Calculated properties

At the GGA-PBE level, CaO6SrTi2 [Pmm2] (ε_[100] = +0.75%, uniaxial) shows a largest Ca–ligand distance in the first coordination shell of 2.441 Å and a mean lateral strain ε_lat of -0.347 %. According to GGA-PBEsol, AgCaZn [C2/m] ((001) biaxial strain, ε = -1.5%) has a largest Ca–ligand distance in the first coordination shell of 3.788 Å and an ε_zz (z normal to the (001) plane) of 1.697 %. According to r2SCAN meta-GGA, CaP4Pd4Zr [C2/m] ((100) biaxial strain, ε = -1%) has a largest Ca–ligand distance in the first coordination shell of 3.270 Å and an ε_zz (z normal to the (100) plane) of 1.512 %.